First-principles data

One S atom captured by the N monovacancy in Ta2N (space group #162) (lowest-energy N site, S coordinated by 6 Ta, vacancy formation energy included, S referenced to S2 gas and N to the pure element) was studied in RPBE on rescaled r2SCAN geometries (remark: not checked against measurements), where its solution energy (without zero-point energy) equals 2.55 eV and its solution energy (with zero-point energy from r2SCAN) equals 2.62 eV.
Cu on Sn's site in rutile SnO2 (space group P42/mnm) (charge 0, spin 3/2, about C2v symmetry, nucleus: Sn with 6 O at 2.05 to 2.08 Å, 3.58 Å from the atom with the most spin, mean of 2 alike) was studied in PBEsol on HSE06 geometries (remark: the ground state is unsure; the isotropic part lacks core polarization), where its isotropic ¹¹⁹Sn hyperfine coupling a equals -9.76 MHz and its axial ¹¹⁹Sn hyperfine coupling b (A∥ = a + 2b) equals -1.75 MHz.
Beryllium on the aluminum site neighboring yttrium on the aluminum site in AlN (energetically preferred configuration in each charge state) was studied in DD-r2SCAN (remark: not checked against measurements), where its lowest principal value of the elastic dipole (positive if it expands the crystal) (charge 0) equals 7.0 eV, its middle principal value of the elastic dipole (positive if it expands the crystal) (charge 0) equals 9.5 eV and its highest principal value of the elastic dipole (positive if it expands the crystal) (charge 0) equals 13.6 eV.
Ir(CH2CHCH2)(CO)3* → Ir(CH2CCH2)(CO)3* + H* on Ir(111) precovered with 7.4 O/nm² (simulation cell of 1.61 nm² in the surface plane) was studied in harmonic transition-state theory on r2SCAN+rVV10//rev-vdW-DF2 (remark: the same calculation in rev-vdW-DF2 missed its lab check on clean surfaces' barriers; a ligand is bound by another atom than usual; an adsorbed state may be short-lived; the barrier may be far too high, as the path may not begin at the reactant's lowest pose; may be too fast, as any rise to the separated fragments isn't counted), where its log10 of the forward rate constant in s⁻¹ (200 °C) equals 6.9, its log10 of the forward rate constant in s⁻¹ (300 °C) equals 8.0 and its log10 of the forward rate constant in s⁻¹ (400 °C) equals 8.9.
An O atom (neighbours Zn at 1.85 Å (which has 3 O), Zn at 1.93 Å (4 O), In at 2.07 Å (5 O); 3.37 Å from the defect) at an O vacancy (charge +2; the missing O was bonded to 1 Ga and 3 Zn; nearest metals Zn at 2.3 Å, Zn at 2.4 Å, Zn at 2.6 Å, Ga at 3.0 Å and Zn at 3.4 Å) in a-InGaZnO (In:Ga:Zn = 2:1:3) was studied in LAK with a full core hole on r2SCAN geometries (remark: such values missed their lab check; a learned potential made the glass), where its shift of the onset of the O K-edge absorption (relative to the same atom without the defect) equals 0.04 eV and its shift of the centroid of the O K-edge absorption (relative to the same atom without the defect) equals 0.04 eV.
Within r2SCAN ΔSCF on r2SCAN+rVV10 geometries, an N atom (in C6H18N3Sn; bonded to 2 C and Sn, and to Ti of the surface; one of 3 alike) of the adsorbed product of the step Sn(NMe2)4 → Sn(NMe2)3* + NMe2* on clean (100) surface of TiN (coverage = 0.86/nm2) (remark: not checked against measurements; the product may have lower forms; the hole is probably overscreened in this small cell) is found to have a core-level N 1s binding-energy shift (relative to N bonded to 2 C and Sn in gaseous Sn(NMe2)4, after adding the adsorbate-free surface's work function) of -1.49 eV and a final-state (screening) part of the N 1s shift (relative to N bonded to 2 C and Sn in gaseous Sn(NMe2)4, after adding the adsorbate-free surface's work function) of -1.87 eV.
Pt(CH3)(OH)(CO)2 + H2O → Pt(OH)2(CO)2 + CH4 (gas-phase protonolysis) was studied in CCSD(T)//ωB97X-D3(BJ) (remark: the same calculation in ωB97M-V missed its lab check on transition metals' reaction enthalpies), where its reaction enthalpy at 298 K equals 9.3 kJ/mol.
Nitrogen on the oxygen site neighboring fluorine at an interstitial site in alpha-quartz SiO2 (space group #154) (spin magnetic moments of 1 and 0 μB in charge states -1 and -2, respectively) was studied in HISS (remark: it has rearranged away from the named sites; the pair isn't bound at some charges; such values missed their lab check), where its relaxation energy (charge -1, from the geometry of charge -2) equals 1.66 eV and its relaxation energy (charge -2, from the geometry of charge -1) equals 2.52 eV.